Simulation summary

AgMnTaS4 (space group Imma) by HSE06 => computed bandgap energy 0.0 eV
Sc2PdCuIn4 (space group Amm2) by r2SCAN => computed bandgap energy 0.0 eV
Na4PtIn3O8 (space group C2/m) by HSE06 => computed bandgap energy 2.2 eV
SrHAt (space group P4/nmm) by HSE06 => computed bandgap energy 3.6 eV